1. InGaZnO₄ (amorphous), H atom (neighbours Ga at 1.61 Å (which has 3 O), Zn at 1.77 Å (3 O); nearest O at 2.62 and 2.76 Å) at an O vacancy holding one H (charge +1; as H on metal; the missing O was bonded to 2 Ga and 1 Zn; nearest metals Ga at 1.8 Å, Zn at 2.0 Å, Ga at 2.8 Å, In at 2.9 Å and In at 3.4 Å): HSE06 on r2SCAN geometries (remark: such values missed their lab check, which had only other elements; a learned potential made the glass; includes a lasting rearrangement of the glass) NQCC C_Q for ²H 0.074 MHz, electric-field-gradient (EFG) asymmetry η 0.35